| Crystal | Space group | Theory | Volume per atom [Å³/atom] |
|---|---|---|---|
| orthorhombic Sr2PdCuIn4 | No. 38 | r2SCAN | 25 |